DFT results

- HT-clinoenstatite magnesium metasilicate(001) slab, slab thickness = 5.0 Å: DFT-PBE mean distance to the nearest neighbour 1.708 Å, distance between the film's outermost nuclei 3.689 Å, shortest distance between two atoms 1.610 Å
- GaAl$_{5}$P$_{6}$ (Pmm2): DFT (LDA) theoretical band gap 1.48 eV